Computed values

## cinnabar-type mercuric selenide, Mo_Hg center, substitution level 1/12
mBEEF results
remark: doubtful: the moment doesn't fit the electron count, so bands are partly filled on this k-mesh
total spin moment ms of the cell: 2.438 Bohr magnetons
largest local magnetic moment (spin contribution): 2.182 Bohr magnetons

## Rb2ZnAsH in P21/m, Ga substituting for Zn, 1 in 6
AM05 results
total spin moment ms of the cell: 0.999 Bohr magnetons
largest local magnetic moment (spin contribution): 0.175 Bohr magnetons

## CoC₄N₂H₄Cl₂, V_C (q = 0) center in a sheet, 26-atom supercell
PBEsol+SOC results
total spin moment ms of the cell: 5.998 Bohr magnetons
largest local magnetic moment (spin contribution): 2.506 Bohr magnetons
largest single-atom μ_orb (magnitude): 0.240 Bohr magnetons

## ordered Si₀.₅Sn₀.₅ in P3m1, No. 156, P_Sn center (site 1 of 4), substitution level 1/16
DD-r²SCANH results
remark: doubtful
total spin moment ms of the cell: 0.500 Bohr magnetons
largest local magnetic moment (spin contribution): 0.022 Bohr magnetons